hexagonal osmium monosilicide (OsSi) [P6$_{3}$/mmc] (relaxed from the NiAs structure type) was studied in PET-OMAD-S (machine-learned potential), where its ΔE (vs. P213 phase) equals 355.5 meV atom⁻¹.

FeSi [P63/mmc] (started as NiAs type) was studied in DFT (PBE) (remark: doubtful: it includes the strain energy of another functional's geometry), where its ΔE (vs. P213 phase) equals 174.7 meV atom⁻¹.

cubic cobalt monosilicide (CoSi) [F-43m] was studied in WC (remark: doubtful: it includes the strain energy of another functional's geometry), where its ΔE (vs. P213 phase) equals 1063 meV atom⁻¹.

Within DFT (PBE), cubic ruthenium monosilicide (RuSi) [Fm-3m] (remark: doubtful: it includes the strain energy of another functional's geometry) is found to have a ΔE (vs. P213 phase) of 638.3 meV atom⁻¹.

Within non-SCC DFTB (tight binding), tetragonal silica (SiO$_{2}$) [I4$_{1}$/amd] is found to have a ΔE (vs. P213 phase) of 304.5 meV atom⁻¹.

Within DFT (PBEsol), MnSi [F-43m] (remark: doubtful: it includes the strain energy of another functional's geometry) is found to have a ΔE (vs. P213 phase) of 1410 meV atom⁻¹.

Within DFT (PBE), MnP-type nickel monosilicide (remark: doubtful: it includes the strain energy of another functional's geometry) is found to have a ΔE (vs. P213 phase) of -99.91 meV atom⁻¹.